Simulation summary

1. Sn-doped 4H-SiC (P6₃mc, 0.781% of C sites substituted, 3.8×10²⁰ cm⁻³), r2SCAN cell dimensions of the dopant-free crystal, periodic neutral dopants, h site 4-fold coordinated by Si, local point group 3m, spin-orbit effects excluded: TASK on r2SCAN geometries (remark: not checked against measurements; another form is close in energy, and other methods may prefer it) calculated mean energy of the Sn p level in the gap (above the valence band edge) 0.79 eV, calculated bottom of the Sn p level in the gap (above the valence band edge) 0.58 eV, calculated top of the Sn p level in the gap (above the valence band edge) 1.12 eV, occupation of the in-gap Sn p state 100 %, share on Sn of the Sn p level in the gap 33 %